Formula & Space group & Functional & Remark & Result \\
\hline
Sn$_{4}$AuPt$_{3}$Ba$_{2}$ & P-4m2, No. 115 & r²SCAN & - & Fermi-level DOS projected onto Ba 5d orbitals (per eV per Ba atom) 0.54; Fermi-level DOS projected onto Pt 5d orbitals (per eV per Pt atom) 0.27; Fermi-level DOS projected onto Au 5d orbitals (per eV per Au atom) 0.12; Fermi-level DOS projected onto Sn 5s orbitals (per eV per Sn atom) 0.046; Fermi-level DOS projected onto Sn 5p orbitals (per eV per Sn atom) 0.55 \\
Ca4Pt2In5 & P2/m & r²SCAN & - & reflectance at 450 nm 58 %; reflectance at 550 nm 59 %; reflectance at 633 nm 62 %; reflectance at 650 nm 63 % \\
Pt$_{6}$VTa & P4/mmm, No. 123 & r²SCAN & - & magnitude of the V quadrupole coupling constant 2.19 MHz; position of the highest-frequency peak in the vanadium NQR spectrum 0.469 MHz \\
Ga$_{3}$KFr$_{2}$F$_{12}$ & R-3m, No. 166 & HSE & - & calculated minimum vertical gap between the valence and conduction bands 7.91 eV; calculated fundamental gap including spin–orbit effects 7.65 eV; calculated lowest direct bandgap including spin-orbit interaction 7.69 eV \\
Li4MnOF5 & C2/m & r2SCAN+U & - & density of states effective mass for electrons 5.3 m_e; 300 K effective density of conduction-band states N$_{C}$ 3e+20 per cm³; gap to the next-higher conduction band in the same spin channel 2.17 eV; effective mass of a hole (m*$_{h}$) 5.6 m_e; valence-band density-of-states effective mass 5.5 m_e; 300 K effective density of valence-band states N$_{V}$ 3.2e+20 per cm³ \\
MnPd4Cu4 & I4/mmm & r²SCAN & metallic, and in good metals electrons carry most of the heat & B/G 2.86; longitudinal sound velocity v$_{L}$ 4.87 km/s; transverse elastic wave velocity v$_{t}$ 2.38 km/s; mean sound velocity v$_{m}$ 2.67 km/s; Debye temperature 335 K; minimum lattice thermal conductivity κ$_{min}$ 0.95 W/(m K) \\
Au$_{2}$PtF$_{8}$ & P-1, No. 2 & r2SCAN+rVV10 & - & valence-band density-of-states effective mass 14 m_e; 300 K effective density of valence-band states N$_{V}$ 1.2e+21 per cm³; E(VB) − E(VB−1) 0.29 eV \\
Sr2BiZnO5 & Cmc21 & r²SCAN & - & bismuth electric field gradient (V$_{zz}$) 8.60 ×10²¹ V/m²; bismuth electric field gradient (EFG) asymmetry parameter 0.49; magnitude of the Bi quadrupole coupling constant 87.7 MHz; position of the highest-frequency peak in the bismuth NQR spectrum 14.3 MHz; zinc electric field gradient (V$_{zz}$) 8.98 ×10²¹ V/m²; zinc electric field gradient (EFG) asymmetry parameter 0.22 \\
Hf2Ni3As3 & Pnma & r²SCAN & - & formation energy per atom -0.76 eV per atom \\
Zn$_{5}$HfSc$_{4}$ & P4/mmm, No. 123 & r²SCAN & - & unscreened intraband plasma energy 3.59 eV; lowest principal unscreened plasma frequency 2.61 eV; lowest plasmon energy 13.76 eV; solar absorptance of an opaque sample 48 %; visible transmittance T$_{vis}$ at a film thickness of 10 nm 25 %; width of the hyperbolic region 0.00 eV \\
AlRh$_{3}$Ti$_{2}$ & P-3m1, No. 164 & r²SCAN & - & ρλ along the worst axis 19.3 ×10⁻¹⁶ Ω m² \\
Rh$_{2}$Hf$_{2}$Y & I4/mmm, No. 139 & r²SCAN & - & ρλ along the worst axis 17.0 ×10⁻¹⁶ Ω m² \\
Bi$_{2}$Mg & Cmcm, No. 63 & r2SCAN+rVV10 & - & Drude plasma energy ħΩ_p 7.19 eV; Fermi-surface rms average of v$_{F}$ 10.7 ×10⁵ m/s; interconnect figure of merit ρλ 11.3 ×10⁻¹⁶ Ω m²; minimum plasma energy ħω_p 5.14 eV; max. plasma freq. 8.37 eV; ρλ product along the best axis 8.98 ×10⁻¹⁶ Ω m² \\
MnCoNd$_{2}$O$_{6}$ & P2$_{1}$/c, No. 14 & r2SCAN+U & - & electron effective mass at 2° from c* 1.4 m_e; electron effective mass along the b axis 1.6 m_e; electron effective mass along a direction 2° from [100] 2.3 m_e \\
IrRhCa$_{2}$Ge$_{2}$ & Ibam, No. 72 & r²SCAN & - & reflectance dip wavelength 420 nm; reflectivity at the bottom of the spectral dip 34 % \\
zinc orthovanadate & Cmce, No. 64 & r²SCAN & - & B/G 2.50; longitudinal sound velocity v$_{L}$ 6.39 km/s; transverse elastic wave velocity v$_{t}$ 3.26 km/s; mean sound velocity v$_{m}$ 3.65 km/s; Debye temperature 488 K; minimum lattice thermal conductivity κ$_{min}$ 1.4 W/(m K) \\
ErTbTl$_{2}$Se$_{4}$ & P2/m, No. 10 & r2SCAN+rVV10 & 4f levels left out & E above hull 1 meV atom⁻¹; mass density 7.71 g/cm^3; ΔH$_{f}$ (incl. SOC) -1.570 eV per atom \\
EuCeB$_{8}$ & Cmmm, No. 65 & r²SCAN & - & calculated bandgap 0.00 eV \\
CuPt$_{9}$Ta$_{2}$ & P4/mmm, No. 123 & r²SCAN & - & nearest-neighbour Ta–Pt distance 2.69 Å; closest Pt–Pt contact distance 2.77 Å; nearest-neighbour Pt–Cu distance 2.78 Å \\
Hg$_{4}$TeSe$_{3}$ & Pmn2$_{1}$, No. 31 & r2SCAN+rVV10 & - & selenium 4p occupation number per atom 5.0; centroid of the occupied Se 4p PDOS (E$_{F}$ = 0) -2.70 eV \\
Zn$_{3}$Au$_{2}$Sc & P6/mmm, No. 191 & r²SCAN & - & scandium 3d occupation number per atom 2.0; centroid of the occupied Sc 3d PDOS (E$_{F}$ = 0) -1.97 eV; gold 5d occupation number per atom 9.7; centroid of the occupied Au 5d PDOS (E$_{F}$ = 0) -5.38 eV; zinc 3d occupation number per atom 10; centroid of the occupied Zn 3d PDOS (E$_{F}$ = 0) -7.77 eV \\
CuPd$_{3}$La$_{4}$ & Pmm2, No. 25 & r²SCAN & - & elastic tensor component C$_{11}$ 84.3 GPa; elastic tensor component C$_{12}$ 50.2 GPa; elastic tensor component C$_{13}$ 53.5 GPa; elastic tensor component C$_{22}$ 83.6 GPa; elastic tensor component C$_{23}$ 63.2 GPa; elastic tensor component C$_{33}$ 73.9 GPa \\
Ca2Au3Sb & Pmm2 & r²SCAN & - & Bader partial charge averaged over Ca sites 1.45 e; Bader partial charge averaged over Au sites -0.84 e; Bader partial charge averaged over Sb sites -0.37 e \\
BaScIO6 & P312 & r²SCAN & - & formation energy per atom -2.09 eV per atom \\